reaction Ir(EtCp)* + O* → Ir* + cyclo[C(CH2CH3)(O)CHCHCHCH]* on Ir(111)
functional: RPBE//rev-vdW-DF2
remark: the saddle is only one stage's, and another may be higher; the barrier may be too low, as DFT didn't follow the whole path; DFT didn't follow the whole path
E_act vs. separately adsorbed reactants: 2.82 eV

BAs (space group F-43m), (111) intrinsic stacking fault, n-type, carrier concentration 2×10²⁰ cm⁻³
functional: LDA on r2SCAN geometries
remark: not checked against measurements
planar fault energy: 35.0 mJ/m²

Si-terminated ZrSi2(021) surface with an adsorbed layer of atomic chlorine (lattice constants c < a < b), periodic surface cell of 0.92 square nanometres
functional: RPBE//rev-vdW-DF2
remark: not checked against measurements; the surface itself rearranges; may be far too high, as forms that rebuild the surface were set aside
adlayer formation energy per adsorbate at 9.8/nm², with gas-phase Cl2 as the reference state: -1.60 eV
adlayer formation energy per adsorbate at 10.9/nm², with gas-phase Cl2 as the reference state: -1.51 eV

Ni(dmap)2 adsorbed on Ni/Si-terminated NiSi(111) precovered with 2.6 Si per nm², 1.54 nm² cell, dmap: 1-dimethylamino-2-propoxide
functional: rev-vdW-DF2
remark: this method missed its lab check on clean surfaces; an adsorbed state may be short-lived; it binds differently on the clean surface
adsorption energy relative to that on the clean surface (positive = destabilized): 0.72 eV

Mo (110), bare, reaction MoO2Cl2 → MoO2Cl* + Cl* at a full inhibitor layer of 3-hexyne (bound by hexyne → C6H9* + ½ H2; 3.3 per nm²), supercell area 1.54 nm², p_gas = 10 Pa
functional: transition-state theory on rev-vdW-DF2//r2SCAN+rVV10
remark: not checked against measurements; from a constrained structure, not a true saddle; the adsorbed precursor is ionized, so this holds only at about one per cell; the top may be a constrained point on the way into the layer; with estimated vibrations
log10 of the net rate per site in s⁻¹ at 250 °C, ignoring competing reactions: -3.5
log10 of the net rate per site in s⁻¹ at 400 °C, ignoring competing reactions: -2.9
log10 of the net rate per site in s⁻¹ at 550 °C, ignoring competing reactions: -2.5

amorphous oxide with a metal composition of In:Ga:Zn = 3:1:2, In atom (bonded to 5 O; 3.52 Å from the defect) at interstitial H (charge +1; as a hydroxyl; nearest metals In at 2.6 Å, In at 2.6 Å, In at 2.7 Å, Ga at 2.8 Å and Ga at 2.9 Å)
functional: DFT (r2SCAN)
remark: such values missed their lab check, which had only other elements; a learned potential made the glass
¹¹⁵In nuclear quadrupole coupling constant (C_Q): 340 MHz
quadrupole asymmetry parameter η: 0.49

NiAl (space group Pm-3m), free-standing 3.04 nm thick (110) film, 15 atomic layers, with 8.6 N atoms/nm² adsorbed in an ordered layer on the top face, 300 K, current along [1-10]
functional: RPBE on rescaled r2SCAN geometries
remark: not checked against measurements
ballistic conductance per width G/W at -0.2 eV relative to the Fermi level: 23.7 G₀/nm
ballistic conductance per width G/W at -0.1 eV relative to the Fermi level: 24.2 G₀/nm
ballistic conductance per width G/W at +0.1 eV relative to the Fermi level: 24.3 G₀/nm
ballistic conductance per width G/W at +0.2 eV relative to the Fermi level: 24.9 G₀/nm

wurtzite-type Al0.67Sc0.33N doped with titanium on 4.17% of the cation sites and carbon on 4.17% of the anion sites, cell relaxed to zero stress, single Al30Sc16Ti2C2N46 SQS, lowest-energy polarization inversion path found with no imposed uniformity, 48 f.u.
functional: DFT-LDA
remark: not checked against measurements
energy barrier for polarization reversal: 29.6 meV per formula unit

tetragonal (P42/nmc) ZrO2 with Y on 6.25% of the cation sites and Nb on 6.25% of the cation sites, stress-free, one quasi-random Zr28Y2Nb2O64 cell
functional: r2SCAN+rVV10
mean BEC of Y: 4.03 e
mean BEC of Zr: 5.46 e
mean BEC of Nb: 6.10 e
mean BEC of O: -2.70 e

interstitial molecular H2 in amorphous indium zinc oxide (In:Zn = 1:3), mean over sites next to voids
functional: HSE06 (relaxed in HSE06)
remark: a learned potential made the glass; not checked against measurements
lowest single-hop E_a (H2 → metal–H + OH, q = 0): 0.37 eV
barrier height of the easiest single hop of H2 to a new site, charge state 0: 0.88 eV

carbon dangling bond back-bonded to three silicon atoms near the interface of SiO2 on the polar basal faces of 4H-SiC (model #3), 0.8 Å into the 4H-SiC from interface 2, the C face, (000-1), of 4H-SiC against SiO2, total charge 0, reaction: C• + H2 → C-H + H
functional: LC-ωPBE + transition-state theory with a kT/h prefactor
remark: one path at one site in one model; the same calculation in HSE06 missed its lab check
log10(k_forward [s⁻¹]), ZPE included, at 125 °C: 5.8
log10(k_forward [s⁻¹]), ZPE included, at 400 °C: 8.9
log10 k_−1 (k_−1 in s⁻¹, reverse step, ZPE-corrected) at 125 °C: 4.9
log10 k_−1 (k_−1 in s⁻¹, reverse step, ZPE-corrected) at 400 °C: 8.4

wurtzite AlN, Co(Al) defect, orientation-averaged, defect charge -1, spin moment 3 μ_B, concentration 1·10²⁰ cm⁻³, neglecting scattering by free electrons and holes
functional: r2SCAN + T-matrix and Boltzmann transport
remark: this method missed its lab check on dopants that give free carriers; the defect's scattering is probably a little low; leaves out scattering by the defect's spin or reorientation
lattice thermal conductivity at 300 K with defect scattering from force-constant changes only: 232 W/m·K

Si nitride Si-N bond cleavage by F⁻ (Si(NHSiH3)3-NH2 cluster, water as solvent), 3 added explicit waters, c(etchant) = 1 mol/L, along the associative path
functional: LC-ωPBE-D3(BJ)/SMD//B3LYP-D4
remark: this method missed its lab check; the change with temperature is unreliable; ωB97M-V's Si-N barriers are far below those from measured etch rates
log10 of the Eyring rate constant per bond (s⁻¹) at 80 °C and 1 M etchant: 0.4

wurtzite AlN with In on 8.33% of the cation sites, stress-free, one quasi-random Al44In4N48 cell, uniform polarization reversal through the layered hexagonal structure
functional: DFT-LDA
remark: the same calculation in r2SCAN+rVV10 missed its lab check; real films switch at far lower fields
forward-switching intrinsic E_c, from the steepest gradient of the energy–polarization path: 30.7 MV/cm
intrinsic coercive field from the maximum slope of the switching path, backward: 30.7 MV/cm

interstitial H in amorphous In-Ga-Zn oxide (In:Ga:Zn = 4:2:3), mean over samples
functional: r2SCAN + transition-state theory
remark: a learned potential made the glass; the activation energy is too high, to judge by measurements
diffusion activation energy of the defect (charge state +1, 100–400 °C): 1.40 eV

amorphous TiO2 with 4.1 OH per nm², carrying the product of O-H* + Ru(PhEt)(Et-chd) → O-Ru(PhEt)(Et-chd·H)*, reaction Ru(PhEt)(Et-chd·H)* + H2 → RuH(PhEt)(Et-chd·H)* + H* (with that H on an atom that held the fragment), 1.46 nm² cell
functional: HSE06-D3(BJ)//r2SCAN+rVV10
remark: not checked against measurements; a product has no bond to the surface, and might desorb; one patch of a glass that a learned potential made; other bonds change too; the precursor's own reaction is doubtful
ΔE, separated reactants → adsorbed products: -0.36 eV